{"formula": "amorphous InGaZnO4 of low density (4.75 g/cm³)", "case": "In atom (with a share of the trapped electrons; neighbours O at 2.10, 2.26, 2.31, 2.42 and 2.53 Å; nearest metal Zn at 2.70 Å; 2.94 Å from the defect) at interstitial H (charge -1; as a hydroxyl; nearest metals Zn at 2.5 Å, In at 2.9 Å, Ga at 3.3 Å, Ga at 3.4 Å and Zn at 3.6 Å)", "xc": "LAK on r2SCAN geometries", "remark": "such values missed their lab check, which had only other elements; a learned potential made the glass; it may ionize in a larger cell; metals trap two of the electrons, and in HSE06 such forms are almost never as stable as charge +1", "¹¹⁵In quadrupolar coupling constant C_Q [MHz]": -350, "EFG asymmetry parameter η": 0.58}